(101)-oriented alpha-cristobalite SiO<sub>2</sub> with 4.9 Q3 Si-OH surface sites per nm², band of the antisymmetric Al-Cl stretch of Cl bonded to Al (mixed with the Al-O stretch of OH bonded to Al and Si; one mode per cell) at the reacting site after the step O-SiMe3* + AlCl3 → O-AlCl2* + SiMe3Cl (earlier: SiMe3(NMe2) binds at O-H and loses NMe2 as HNMe2), 1.6 nm² cell by PBEsol (remark: not checked against measurements; the product may have lower forms; less sure, as it couples to atoms that were held) => infrared intensity (per cell, field normal to the surface) 0.2 km/mol